First-principles data

Crystal; Symmetry; System; Method; Result
Cs2PbCl2Br2; I4/mmm; -; hybrid DFT (HSE06); calculated smallest valence-to-conduction band gap at the same k-point 3.341 eV
Mn2Pt9Pd; P4/mmm; -; DFT (r2SCAN); "electronic DOS in a window of about ±0.4 eV centered on the Fermi energy 0.893 states/eV per atom; spin polarization around the Fermi energy 8.75 %; highest spin moment of any atom 4.168 μB"
FeCr₂Se₄; C2/m, monoclinic; (010)-oriented surface, 9.0-Å-thick slab; DFT (r2SCAN); net magnetization 1.43 μB/atom
NbPd₂; I4/mmm, tetragonal; -; DFT-LDA; "electronic DOS in a window of about ±0.2 eV centered on the Fermi energy 0.729 states/eV per atom; Fermi-surface average of v_F 3.196 10⁵ m/s"